PdAg₂H₂ (#139) was studied in DFT-PBE (remark: doubtful: it relaxed to a cell whose proportions differ from the given one's by over 8%), where its computed E_gap equals 0.0 eV.
TiHfSe₄ (#164) was studied in DFT-r2SCAN, where its DOS near EF (about ±0.4 eV) equals 0.169 states/eV per atom.
Within DFT-r2SCAN, a freestanding sheet of NbZrHfTe₆ is found to have a workfunction of 4.7 eV.
Within DFT-PBEsol, Sn substituting for P in Ga₃PAs₂ (#156) (1 out of 4) is found to have a substitution energy E_sub of 1.7 eV.